Calculated properties

At the r2SCAN ΔSCF on r2SCAN+rVV10 geometries level, a Zn atom (bonded to 2 C, and to 2 O of the surface) of intact adsorbed ZnEt2 on hydroxylated monoclinic ZrO2 (-111) facet with 4.5 μ-OH groups per nm² (adsorption density 0.75 nm⁻²) (remark: its lab check passed, but had no case like this; its calibration, in a metal, may not carry over; a bond of the surface opens) shows a Zn 2p3/2 binding energy (referenced to the vacuum level of the adsorbate-free surface, calibrated to one measured line) of 1025.61 eV. At the PBEsol ΔSCF on r2SCAN+rVV10 geometries level, a Zn atom (in C2H5Zn; bonded to C, and to 2 O of the surface) of the adsorbed product of the step O-H* + ZnEt2 → O-ZnEt* + C2H6 on hydroxylated wurtzite ZnO(10-10) bearing terminal OH, bridging OH and H2O at 3.0, 3.0 and 3.0 per nm² respectively (adsorption density 0.75 nm⁻²) (remark: its lab check passed, but had no case like this; its calibration, in a metal, may not carry over; the product may have lower forms) shows a Zn 2p3/2 binding energy (referenced to the vacuum level of the adsorbate-free surface, calibrated to one measured line) of 1026.55 eV.